reaction SiH3N(CH3)2* → N(CH3)2* + SiH3* on Ru/Si-terminated CsCl-type RuSi(110) precovered with 6.2 CO per nm², lateral cell area: 0.97 nm² by harmonic transition-state theory on RPBE//rev-vdW-DF2 (remark: the surface itself rearranges; an adsorbed state may be short-lived; no saddle was found on the path; may be too fast, as any rise to the separated fragments isn't counted; the reactant is unbound in this method, so this means little) => decadic logarithm of the forward rate coefficient in s⁻¹ at 200 °C 6.6, decadic logarithm of the forward rate coefficient in s⁻¹ at 300 °C 7.9, decadic logarithm of the forward rate coefficient in s⁻¹ at 400 °C 8.9
an extra N atom in amorphous Ta4N, in one cell, at the most stable site, with nearby atoms Ta 2.08, Ta 2.09, Ta 2.11, Ta 2.14, Ta 2.15 Å away, without zero-point energy by RPBE on rescaled r2SCAN geometries (remark: not checked against measurements; a learned potential made the glass) => lowest site solution energy per atom referenced to gaseous N2 -2.28 eV
alpha-Al2O3 [#167], interstitial Ta diffusion, path: the lowest for long-range travel along one line, charge +2 by DFT-PBEsol (remark: a rival form or path lies close; the supercell may bias an open shell's anisotropy; not checked against measurements) => lowest principal value of the elastic dipole difference, saddle point minus orientation-averaged ground state (positive = expansive) -2.8 eV, intermediate principal component of the activation elastic dipole, saddle point minus orientation-averaged ground state (positive if it expands the crystal) 5.8 eV, ΔP_max, largest principal elastic dipole of the transition state after subtracting the orientation-averaged ground-state dipole (positive for dilatation of the crystal) 6.3 eV
SiI3 adsorbed on the (010) surface of NiSi with mixed Ni/Si termination (lattice parameters b < a < c) by r2SCAN+rVV10//rev-vdW-DF2 (remark: the same calculation in rev-vdW-DF2 missed its lab check; an adsorbate has partly split; some starts fell apart, so it may be short-lived) => reaction energy to form it from the gases HI, SiH4 and H2 -4.20 eV
prereaction complex for the ligand exchange ScBr3(g) + SiH(CH3)3(g) → ScHBr2(g) + SiBr(CH3)3(g), multiplicity = 1 by ωB97X-D3(BJ) => ΔS(298 K, 1 bar) relative to separated reactants -144.5 J/(mol K), additional inter-reactant Sc–Si bond distance 3.26 angstrom, MBO(Sc–Si) for the additional bond between reactants 1 and 2 0.18, total Hirshfeld charge of the reactant 1 fragment -0.23 e
silyl-transfer reaction PtCl2(CO)2 + Si2Cl6 → Pt(SiCl3)Cl(CO)2 + SiCl4 in the gas phase by r2SCAN-D4//ωB97X-D3(BJ) (remark: not checked against measurements) => ΔrH(298 K) -109.4 kJ mol⁻¹
Ta4N5 [#87], Ta-site Zn (ZnTa), rich limits from the elemental reference phases or the onset of spontaneous vacancy formation, neglecting secondary compound phases by optB86b-vdW on r2SCAN geometries (remark: not checked against measurements) => solution energy of Zn under Ta-rich conditions, relative to bulk Zn 3.09 eV, solution energy of Zn under N-rich conditions, relative to bulk Zn 0.53 eV
Cu [#225], cleavage fracture on a (100) plane decorated with Ge_Cu substitutional defects, Ge areal density 3.92 nm⁻², i.e. 1 per 4 in-plane primitive cells, uncharged cell, interlayer spacing 1.79 Å at the cut by RPBE on rescaled r2SCAN geometries (remark: not checked against measurements) => relaxed W_sep (total for the two surfaces) 2.14 J/m^2
Rh(EtCp)(chd) adsorbed on Rh(211) precovered with 1.1 (EtCp) per nm², 1.78 nm² cell, chd: 1,3-cyclohexadiene by optB88-vdW//rev-vdW-DF2 (remark: the same calculation in rev-vdW-DF2 missed its lab check on clean surfaces; an adsorbate's ring lies on the surface, and has nearly left its metal) => adsorption energy, with more negative values meaning stronger binding -3.22 eV, shift in adsorption energy vs. the clean surface (positive if weaker) 0.34 eV
N-adsorbed Ir(100) (θ = 3.4 N/nm², initially adsorbate-free surface), A = 1.18 nm² per surface cell by RPBE//r2SCAN+rVV10 (remark: a rebuilt layer, which a real surface needn't reach; r2SCAN+rVV10 missed its lab check on level shifts) => work function Φ 5.29 eV, ΔΦ relative to the unmodified surface -0.11 eV
a parallel bilayer of MoSi2N4 midway between AbBcBbA BcCaCcB and AbBcBbA CaAbAaC stacking, at -4% biaxial strain, sites lettered from the bottom, anions in capitals by optB86b-vdW (remark: not checked against measurements) => stacking energy relative to AbBcBbA BcCaCcB 8.35 meV per unit cell, spacing of the atomic planes bounding the van der Waals gap 3.049 angstrom
gaseous Nb(O)H, name: hydridooxoniobium by binary-encounter-Bethe (BEB) theory on G0W0 levels//ωB97X-D3(BJ) (remark: not checked against measurements) => k_ion (Maxwellian electrons, kBT = 2 eV) 6.5e-16 m³/s, k_ion (Maxwellian electrons, kBT = 3 eV) 3.7e-15 m³/s, k_ion (Maxwellian electrons, kBT = 5 eV) 1.8e-14 m³/s, k_ion (Maxwellian electrons, kBT = 10 eV) 7.1e-14 m³/s